DFT results

At the HSE level, monoclinic Ca5CdO6 (C2/m, No. 12) shows a theoretical band gap of 4.75 eV.